Calculated properties

At the r2SCAN with HSE06 band edges + a polaron self-interaction correction level, the point defect Y(Hf) in orthorhombic ordered Hf0.5Zr0.5O2 in #65 (at the chemical-potential limit giving the lowest formation energy, Δμ(Y) = -8.3 eV, Δμ(Hf) = -9.21 eV (elemental references)) (remark: the host itself is unstable; the chemical potentials are unsure; not checked against measurements) shows an energy of formation for net charge 0 with the electron chemical potential at the VBM of 2.01 eV.

According to r2SCAN with HSE06 band edges, interstitial Pd in 4H-SiC in P63mc (in the growth that favours it most, with chemical potentials relative to the elements of -0.73 eV for Pd) (remark: a lower state may be missing; an unsure finite-size correction; not checked against measurements) has an energy of formation for net charge +4 with the electron chemical potential at the VBM of 7.58 eV.